Formula & Symmetry & System & Method & Remark & Result \\
\hline
monoclinic RbTaO$_{3}$ & - & fluorine substituting for oxygen (F$_{O}$), Wyckoff 4i, at 0.33 0 0.91 in direct coordinates & r2SCAN with HSE06 band edges & further charges may be stable & 300 K emission peak width (FWHM) for capture of a VBM hole by the 0 charge state 0.71 eV \\
AuBe5-type ZrCu$_{5}$ & - & (100)-oriented surface, terminated by half a layer of Cu, with 2 Cu beneath & r²SCAN & - & work function φ 4.6 eV \\
monoclinic ZrO$_{2}$ & P2$_{1}$/c & pair made of lanthanum substituting for zirconium and strontium substituting for zirconium (La$_{Zr}$–Sr$_{Zr}$) & HSE06 & the host may rearrange around La_Zr–Sr_Zr(0); the host may rearrange around La_Zr(+2); the host may rearrange around Sr_Zr(+2) & binding energy E$_{b}$ (energy released on pairing) for Fermi level at the host's own trapped hole's level 0.17 eV \\
CrB-type CaSi & - & (001)-oriented surface, terminated by half a layer of CaSi, with CaSi beneath & r²SCAN & - & isotropic surface stress f (tensile positive) 1.2 N/m \\
HgCd$_{2}$SeS$_{2}$ & Cmc2$_{1}$ & nitrogen substituting for sulfur (N$_{S}$) & r2SCAN+rVV10 with HSE06 band edges & - & (+2/+3) CTL above the VBM 0.04 eV; (+2/+3) CTL below the CBM 1.35 eV \\
SrNiIn$_{4}$ & Cmcm & neutral indium vacancy (V$_{In}$), Wyckoff position 4a at (0, 0, 0), In-rich limit & r²SCAN & - & E$_{f}$ 1.0 eV \\
CaAgSb & Pnma & Ho on Ca's site, in the growth that favours it most & r2SCAN with HSE06 band edges & further charges may be stable & ΔH$_{f}$ (E$_{F}$ = E$_{VBM}$ + E$_{g}$/2) 0.86 eV \\
Bi$_{6}$MgO$_{8}$(SO$_{4}$)$_{2}$ & C2 & nitrogen substituting for oxygen (N$_{O}$), 4c site (0.12, 0.68, 0.17), most favorable growth conditions for this defect & r2SCAN with HSE06 band edges & - & charge-state +3 formation energy (E$_{F}$ at the VB maximum) -0.35 eV; charge-state +2 formation energy (E$_{F}$ at the VB maximum) 0.03 eV; charge-state 0 formation energy (E$_{F}$ at the VB maximum) 3.49 eV; charge-state -1 formation energy (E$_{F}$ at the VB maximum) 4.86 eV \\